Calculated properties

[DFT (PBE)] BaSrCa2Ti4O12 in I4/mmm: V/N = 12.1 Å³ per atom
[GFN1-xTB (tight binding)] TiSi5C6 in P3m1: V/N = 11.3 Å³ per atom
[DFT (PBE)] C2TiV in Fd-3m: V/N = 9.6 Å³ per atom
[MACE-MPA-0 (machine-learned potential)] CaSc2ZrO6 in P21/c: V/N = 13.1 Å³ per atom
[DFT (PBEsol)] Sr2ZrHfO6 in I4/m: V/N = 13.6 Å³ per atom
[PBE+D3(BJ)] InGaSe2 in R3m, -2.4% biaxial strain in the (0001) plane: V/N = 25.8 Å³ per atom
[RPBE] ordered Mg0.5Zn0.5O in P-4m2, -1.2% isotropic strain within the (100) plane: V/N = 12.4 Å³ per atom
[GFN1-xTB (tight binding)] HfZr3Se8 in P-4m2, at 1.5 GPa: V/N = 23.6 Å³ per atom